DFT results

compound; space group; system; functional; remark; surface energy per unit area [J m⁻²]
ordered Mg₀.₅Zn₀.₅O(101̄0); R3̄m; film thickness 5.2 Å; rSCAN; doubtful: it includes the strain energy of another functional's geometry; 1.91
PtPdSi2; Pmc21; (010) surface, 18.2 Å film; PBEsol; doubtful: it includes the strain energy of another functional's geometry; 2.24
alpha-quartz GeO₂(0001); P3₂21; film thickness 7.6 Å; PBE+D3(BJ); doubtful: it includes the strain energy of another functional's geometry; 1.04
WSiC2; P3m1; (11-20) surface, 7.7 Å film; PBEsol; -; 2.29
AuCSr₂(001); Cmcm; film thickness 12.5 Å; PBE; doubtful: it includes the strain energy of another functional's geometry; 0.45
C₂SiTi(112̄0); R3m; film thickness 7.9 Å; PW91; doubtful: it includes the strain energy of another functional's geometry; 1.92
Ag₂CoSn(100); P4/nmm; film thickness 4.1 Å; PBE; doubtful: it includes the strain energy of another functional's geometry; 0.86
AgAs₂LaZn(112̄0); P3m1; film thickness 8.6 Å; PBEsol; -; 0.78